Calculated properties

Compound & Case & Theory & Remark & Result \\
\hline
(CH₃)₂NNH₂* decomposition to CH₃N(CH₂)NH₂* + H* over Rh(111) in the presence of coadsorbed ethylcyclopentadienyl (EtCp) at 1.9 nm⁻² & cell cross-section 1.57 nm^2 & harmonic transition-state theory on r²SCAN+rVV10//rev-vdW-DF2 & the same calculation in rev-vdW-DF2 missed its lab check on clean surfaces' barriers; any barrier to entering the layer is left out; the slab's lower magnetic state isn't used; may be too fast, as any rise to the separated fragments isn't counted & log10 of the reactive sticking coefficient at 300 °C, neglecting site blocking by the layer 0.0 \\
dissociation of adsorbed MoCl₅ into adsorbed MoCl₄ and Cl on NH-precovered Mo(321) (10.8 NH per nm²) & cell cross-section 1.11 nm^2 & harmonic transition-state theory on rev-vdW-DF2 & this method missed its lab check on clean surfaces' barriers; the saddle has no imaginary mode on a rigid slab; the layer rearranges into a higher form than its reference, and a lower one may exist; may be too fast, as any rise to the separated fragments isn't counted & log10 of the reactive sticking coefficient at 300 °C, neglecting site blocking by the layer 0.0 \\
dissociation of adsorbed HCHO into adsorbed CH₂ and O on Ru(0001) with 1.9 preadsorbed Cp ligands per nm² & cell cross-section 1.59 nm^2 & harmonic transition-state theory on r²SCAN+rVV10//rev-vdW-DF2 & the same calculation in rev-vdW-DF2 missed its lab check on clean surfaces' barriers; any barrier to entering the layer is left out & log10 of the reactive sticking coefficient at 300 °C, neglecting site blocking by the layer 0.0 \\
NbCl₅* dissociation to NbCl₄* + Cl* over Si-precovered, Si-terminated NbSi₂(101̄2) (13.7 adatoms/nm²) & cell cross-section 1.53 nm^2 & harmonic transition-state theory on r²SCAN+rVV10//rev-vdW-DF2 & the same calculation in rev-vdW-DF2 missed its lab check on clean surfaces' barriers; the layer has a lower arrangement that the search missed; the surface itself rearranges; may be too fast, as any rise to the separated fragments isn't counted & log10 of the reaction probability per gas-surface collision at 300 °C 0.0 \\
SiH₃N(CH₃)₂(ads) → SiH₂N(CH₃)₂(ads) + H(ads) over EtCp-precovered (1.9 per nm²) Ni/Si-terminated NiSi(111) & cell cross-section 1.54 nm^2 & harmonic transition-state theory on RPBE//rev-vdW-DF2 & the saddle has no imaginary mode on a rigid slab; any barrier to entering the layer is left out; the saddle is mainly another motion than the bond's breaking; may be too fast, as any rise to the separated fragments isn't counted & log10 of the reactive sticking coefficient at 300 °C, neglecting site blocking by the layer -13.3 \\
reaction CoCp(CO)2* → CoCp(CO)* + CO* on Co/Si-terminated CoSi(100) precovered with 2.6 N(CH3)2 per nm² & cell cross-section 1.56 nm^2 & harmonic transition-state theory on optB88-vdW//rev-vdW-DF2 & the same calculation in rev-vdW-DF2 missed its lab check on clean surfaces' barriers; no saddle, as the path falls straight to the products; may be too fast, as any rise to the separated fragments isn't counted & log10 of the reactive sticking coefficient at 300 °C, neglecting site blocking by the layer 0.0 \\
reaction Ir(acac)(CO)2* → Ir(acac)(CO)* + CO* on Ir(211) precovered with 1.6 acac per nm² & 1.82 nm² cell, acac: acetylacetonate & harmonic transition-state theory on optB88-vdW//rev-vdW-DF2 & the same calculation in rev-vdW-DF2 missed its lab check on clean surfaces' barriers; the layer has a lower arrangement that the search missed; the layer rearranges into a higher form than its reference, and a lower one may exist; the search may have missed a lower arrangement of the layer; may be too fast, as any rise to the separated fragments isn't counted & log10 of the reactive sticking coefficient at 300 °C, neglecting site blocking by the layer 0.0 \\
reaction RuCl2(CO)3* → RuCl2(CO)2* + CO* on Ru/Si-terminated CsCl-type RuSi(110) precovered with 16.5 Ru per nm² & cell cross-section 0.97 nm^2 & harmonic transition-state theory on RPBE//rev-vdW-DF2 & the surface itself rearranges; the program warned about an electronic state; may be too fast, as any rise to the separated fragments isn't counted & log10 of the reaction probability per gas-surface collision at 300 °C 0.0 \\
reaction TiCl4* → TiCl3* + Cl* on Al-terminated γ-TiAl(110) precovered with 17.5 Al per nm² & cell cross-section 1.37 nm^2 & harmonic transition-state theory on RPBE//rev-vdW-DF2 & DFT didn't follow the whole path; may be too fast, as any rise to the separated fragments isn't counted & log10 of the reaction probability per gas-surface collision at 300 °C -6.9 \\
reaction Ru(Me-amd)2(CO)2* → Ru(Me-amd)(CO)2* + Me-amd* on Al-terminated RuAl(100) precovered with 1.9 Me-amd per nm² & 1.61 nm² cell, Me-amd: N,N'-dimethylacetamidinate & harmonic transition-state theory on r²SCAN+rVV10//rev-vdW-DF2 & the same calculation in rev-vdW-DF2 missed its lab check on clean surfaces' barriers; any barrier to entering the layer is left out; DFT didn't follow the whole path; may be too fast, as any rise to the separated fragments isn't counted & log10 of the reactive sticking coefficient at 300 °C, neglecting site blocking by the layer 0.0 \\
the reaction Cu(iPr-amd)* → Cu(CH3CH(CH2)NC(CH3)NCH(CH3)CH3)* + H* on Al-terminated θ-CuAl2(001) precovered with 2.7 CH3CH(CH2)CH3 per nm² & 1.83 nm² cell, iPr-amd: N,N'-diisopropylacetamidinate & harmonic transition-state theory on r²SCAN+rVV10//rev-vdW-DF2 & the same calculation in rev-vdW-DF2 missed its lab check on clean surfaces' barriers; the surface itself rearranges; counts from the reactant's rearranged layer; the search may have missed a lower arrangement of the layer; may be too fast, as any rise to the separated fragments isn't counted & log10 of the reactive sticking coefficient at 300 °C, neglecting site blocking by the layer 0.0 \\
Ni(iPr-amd)2* → Ni(CH₃CH(CH₃)NC(CH₃)NC(CH₃)CH₃)(iPr-amd)* + H* on Al/Ni-terminated NiAl(110) at a CH₃ precoverage of 2.4 nm⁻² & 1.64 nm² cell, iPr-amd: N,N'-diisopropylacetamidinate & harmonic transition-state theory on optB88-vdW//rev-vdW-DF2 & the same calculation in rev-vdW-DF2 missed its lab check on clean surfaces' barriers; the barrier may be far too high, as the path may not begin at the reactant's lowest pose; the surface itself rearranges; any barrier to entering the layer is left out; may be too fast, as any rise to the separated fragments isn't counted & log10 of the reactive sticking coefficient at 300 °C, neglecting site blocking by the layer 0.0 \\
the reaction HF* → F* + H* on Si-terminated MnP-type RhSi(011) (axes b < a < c) precovered with 10.1 F per nm² & 1.58 nm² cell & harmonic transition-state theory on rev-vdW-DF2 & this method missed its lab check on clean surfaces' barriers; the layer has a lower arrangement that the search missed; the surface itself rearranges; counts from the reactant's rearranged layer; the top may be too high, as its layer is in a higher form than the reactant's; may include a further rebuilding of the surface; any barrier to entering the layer is left out & log10 of the reactive sticking coefficient at 300 °C, neglecting site blocking by the layer -2.8 \\
surface reaction SiH₂I₂* → SiHI₂* + H* on silicon-terminated tetragonal WSi₂(112) precovered with 6.4 CH/nm² & cell cross-section 1.24 nm^2 & harmonic transition-state theory on rev-vdW-DF2 & this method missed its lab check on clean surfaces' barriers; the surface itself rearranges; the layer rearranges into a higher form than its reference, and a lower one may exist; any barrier to entering the layer is left out; the saddle is mainly another motion than the bond's breaking & log10 of the reactive sticking coefficient at 300 °C, neglecting site blocking by the layer -4.8 \\
the reaction Mo(PF3)6* → Mo(PF3)5* + PF3* on Si-terminated Mo3Si(110) & - & harmonic transition-state theory on RPBE//rev-vdW-DF2 & - & log10 of the reaction probability per gas-surface collision at 300 °C -21.3 \\
surface reaction MoF₆* → MoF₅* + F* on silicon-terminated tetragonal MoSi₂(112) precovered with 6.5 CH₃/nm² & cell cross-section 1.24 nm^2 & harmonic transition-state theory on r²SCAN+rVV10//rev-vdW-DF2 & the same calculation in rev-vdW-DF2 missed its lab check on clean surfaces' barriers; the layer has a lower arrangement that the search missed; the saddle has no imaginary mode on a rigid slab; the surface itself rearranges; the layer rearranges into a higher form than its reference, and a lower one may exist; may include a further rebuilding of the surface; any barrier to entering the layer is left out; the saddle is mainly another motion than the bond's breaking; may be too fast, as any rise to the separated fragments isn't counted & log10 of the reactive sticking coefficient at 300 °C, neglecting site blocking by the layer 0.0 \\
formation of Al(CH₃)₂* and Cl* from Al(CH₃)₂Cl* on the Al/Rh-terminated RhAl(110) slab with F preadsorbed at an areal density of 11.9 nm⁻² & cell cross-section 1.01 nm^2 & harmonic transition-state theory on rev-vdW-DF2 & this method missed its lab check on clean surfaces' barriers; the layer has a lower arrangement that the search missed; the surface itself rearranges; may include a further rebuilding of the surface; any barrier to entering the layer is left out; may be too fast, as any rise to the separated fragments isn't counted & log10 of the reactive sticking coefficient at 300 °C, neglecting site blocking by the layer 0.0 \\
the reaction SiHCl3* → SiCl3* + H* on Si-terminated TaSi2(10-12) precovered with 7.9 CH3 per nm² & 1.53 nm² cell & harmonic transition-state theory on r²SCAN+rVV10//rev-vdW-DF2 & the same calculation in rev-vdW-DF2 missed its lab check on clean surfaces' barriers; the layer has a lower arrangement that the search missed; the surface itself rearranges; the barrier may be too low, as DFT didn't follow the whole path; may be too fast, as any rise to the separated fragments isn't counted & log10 of the reactive sticking coefficient at 300 °C, neglecting site blocking by the layer -9.5 \\
the reaction Co(CO)3(NO)* → Co(CO)3* + NO* on Al/Co-terminated CoAl(110) precovered with 2.2 CH3CH(CH2)CH3 per nm² & 0.91 nm² cell & harmonic transition-state theory on rev-vdW-DF2 & this method missed its lab check on clean surfaces' barriers; the layer rearranges into a higher form than its reference, and a lower one may exist; the barrier may be far too high, as the top wasn't joined to the reactant; no saddle, as the path falls straight to the products; may be too fast, as any rise to the separated fragments isn't counted & log10 of the reactive sticking coefficient at 300 °C, neglecting site blocking by the layer 0.0 \\
SiH₃N(CH₃)₂(ads) → SiH₂N(CH₃)₂(ads) + H(ads) on Si-terminated CoSi₂(111), N(CH₃)₂-precovered at 3.6 nm⁻² & cell cross-section 1.12 nm^2 & harmonic transition-state theory on RPBE//rev-vdW-DF2 & may be too fast, as any rise to the separated fragments isn't counted & log10 of the reactive sticking coefficient at 300 °C, neglecting site blocking by the layer -18.5 \\
ScBr₃* dissociation to ScBr₂* and Br* on the Al/Sc-terminated Al₃Sc(111) surface at a preadsorbed Al coverage of 16.4 nm⁻² & cell cross-section 1.16 nm^2 & harmonic transition-state theory on r²SCAN+rVV10//rev-vdW-DF2 & the same calculation in rev-vdW-DF2 missed its lab check on clean surfaces' barriers; the barrier may be too high, as the path starts above the reactants' lowest state; may be too fast, as any rise to the separated fragments isn't counted & log10 of the reaction probability per gas-surface collision at 300 °C 0.0 \\